{"compound": "aluminum tetraoxycarbide (Al₄CO₄)", "space_group": "#36", "system": "+0.5% equibiaxial strain in (001)", "method": "r²SCAN+D3(BJ)-ATM", "total energy per atom referenced to zero strain [meV/atom]": 0.495, "avg. in-plane stress (+ = tension) [GPa]": 1.286}
{"compound": "alpha′-gallium sesquisulfide", "space_group": "#9", "system": "-1.2% equibiaxial strain in (001)", "method": "SCAN+rVV10", "remark": "doubtful: the cell isn't fully relaxed", "total energy per atom referenced to zero strain [meV/atom]": 2.038, "avg. in-plane stress (+ = tension) [GPa]": -0.907}